Simulation summary

Calculations on Sc4Co3Cu (P4/mmm) with r2SCAN+rVV10 yield an elongation of the equilibrium crystal habit of 1, a flatness of the Wulff polyhedron of 1.14, an area-weighted mean surface energy from the Wulff construction of 1.965 J/m^2, an energy of formation for a particle 5 nanometres in size of -0.050 eV atom⁻¹ and a sphericity of the equilibrium crystal shape of 0.95. With DFT-r2SCAN, we obtain for Co4Pd3 (I4/mmm) an elongation of the equilibrium crystal habit of 1, a flatness of the Wulff polyhedron of 1.11, a largest {hkl} Wulff area fraction of 39 %, an area-weighted mean surface energy from the Wulff construction of 1.81 J/m^2, an energy of formation for a particle 5 nanometres in size of 0.210 eV atom⁻¹ and a sphericity of the equilibrium crystal shape of 0.95.